Simulation summary

When interstitial H in monoclinic As2Se3 in P21/c is calculated with HSE06, the minimum H–Se interatomic distance in charge state +1 is 1.50 Å and the minimum H–As interatomic distance in charge state -1 is 1.55 Å.
When Ti-doped 2H-WSe₂ monolayer (free-standing) with Ti replacing W and a neighbouring adsorbed H atom is calculated with HSE06 (remark: the same atoms are lower as another defect; such sites, shapes and spins missed their lab check), the dNN(H–Se), q = -1 is 1.64 Å and the QB(H) at q = -1 is -0.07 e.